{"formula": "wurtzite ZnO with Na on 4.17% of the cation sites and Al on 4.17% of the cation sites", "case": "stress-free, one quasi-random Zn44Na2Al2O48 cell, uniform polarization reversal through the layered hexagonal structure", "xc": "DFT-PBEsol", "remark": "the same calculation in r2SCAN+rVV10 missed its lab check; real films switch at far lower fields", "intrinsic Ec from the steepest slope of the path (forward) [MV/cm]": 19.3, "intrinsic coercive field from max. dE/dP along the path, backward switching [MV/cm]": 19.3}
{"formula": "polar Pca2₁ ZrO₂ containing In on 6.25% of cation sites together with compensating O-site vacancies on 1.56% of O sites", "case": "uniform switching through the tetragonal structure, (001) film, ε_biax = 0%, one quasirandom Zr₃₀In₂O₆₃ cell", "xc": "DFT (LDA)", "remark": "the same calculation in r2SCAN+rVV10 missed its lab check; real films switch at far lower fields", "intrinsic Ec from the steepest slope of the path (forward) [MV/cm]": 8.2, "intrinsic coercive field from max. dE/dP along the path, backward switching [MV/cm]": 8.4}
{"formula": "wurtzite Al₀.₇₅Sc₀.₂₅N with zirconium substituted on 6.25% of cation sites and a compensating cation-vacancy concentration of 2.08% of cation sites", "case": "ε = -1% (biaxial), (0001) film, Al₃₂Sc₁₂Zr₃N₄₈ SQS supercell, collective wurtzite-to-wurtzite inversion via the layered-hexagonal geometry", "xc": "DFT (LDA)", "remark": "the same calculation in r2SCAN+rVV10 missed its lab check; real films switch at far lower fields", "intrinsic Ec from the steepest slope of the path (forward) [MV/cm]": 21.2, "intrinsic coercive field from max. dE/dP along the path, backward switching [MV/cm]": 20.7}
{"formula": "wurtzite AlN with Be on 8.33% of the cation sites and Si on 8.33% of the cation sites", "case": "stress-free, one quasi-random Al40Be4Si4N48 cell, uniform polarization reversal through the layered hexagonal structure", "xc": "DFT-PBEsol", "remark": "the same calculation in r2SCAN+rVV10 missed its lab check; real films switch at far lower fields", "intrinsic Ec from the steepest slope of the path (forward) [MV/cm]": 26.6, "intrinsic coercive field from max. dE/dP along the path, backward switching [MV/cm]": 27.0}
{"formula": "polar orthorhombic (Pca21) ZrO2 with Nd on 6.25% of the cation sites and compensating vacancies on 1.56% of the O sites", "case": "(111) film at 0% biaxial strain, one quasi-random Zr30Nd2O63 cell, uniform polarization reversal with oxygen crossing the cation planes, through Pbcm", "xc": "DFT (LDA)", "remark": "the same calculation in r2SCAN+rVV10 missed its lab check; real films switch at far lower fields", "intrinsic Ec from the steepest slope of the path (forward) [MV/cm]": 16.1, "intrinsic coercive field from max. dE/dP along the path, backward switching [MV/cm]": 15.1}
{"formula": "polar Pca2₁ HfO₂ containing Sc on 6.25% of cation sites together with compensating O-site vacancies on 1.56% of O sites", "case": "-2% biaxially strained (001) film, disorder represented by a single Hf₃₀Sc₂O₆₃ SQS, concerted polarization flip, polar and spacer layers exchanging roles", "xc": "DFT (r2SCAN)", "remark": "the same calculation in r2SCAN+rVV10 missed its lab check; real films switch at far lower fields", "intrinsic Ec from the steepest slope of the path (forward) [MV/cm]": 16.2, "intrinsic coercive field from max. dE/dP along the path, backward switching [MV/cm]": 15.2}
{"formula": "polar orthorhombic (Pca21) ZrO₂ with Ti on 12.5% of the cation sites", "case": "uniform switching through the tetragonal structure, (111) film, ε_biax = -2%, one quasirandom Zr₂₈Ti₄O₆₄ cell", "xc": "DFT (LDA)", "remark": "the same calculation in r2SCAN+rVV10 missed its lab check; the tetragonal structure is distorted; real films switch at far lower fields", "intrinsic Ec from the steepest slope of the path (forward) [MV/cm]": 12.2, "intrinsic coercive field from max. dE/dP along the path, backward switching [MV/cm]": 11.2}
{"formula": "polar Pca2₁ Hf₀.₅Zr₀.₅O₂ containing Be on 3.12% of cation sites together with compensating O-site vacancies on 1.56% of O sites", "case": "uniform switching through the tetragonal structure, (001) film, ε_biax = 0%, one quasirandom Zr₁₆Hf₁₅BeO₆₃ cell", "xc": "DFT-PBEsol", "remark": "the same calculation in r2SCAN+rVV10 missed its lab check; the tetragonal structure is distorted; real films switch at far lower fields", "intrinsic Ec from the steepest slope of the path (forward) [MV/cm]": 11.5, "intrinsic coercive field from max. dE/dP along the path, backward switching [MV/cm]": 9.0}